Simulation summary

Task: estimate the rev-vdW-DF2 result for SiH₃Cl adsorbed on the Si-terminated NbSi₂(10-12) surface pre-covered by 16.9 Nb nm⁻² (1.53 nm² cell) (remark: an adsorbed state may be short-lived; it may split as it lands; the layer has a lower arrangement that the search missed; the layer is metastable).
Answer: d_min(Si–Nb), adsorbate Si to surface Nb 2.54 Å, d_min(H–Nb), adsorbate H to surface Nb 1.91 Å, longest intra-adsorbate Si-H bond length 1.71 Å and intramolecular Si–Cl bond length of the adsorbed species 2.09 Å